According to PBEsol, Pb4GeSe2Te3 in I4mm has a lowest optical phonon at the zone centre (negative if imaginary) of -82.04 cm⁻¹.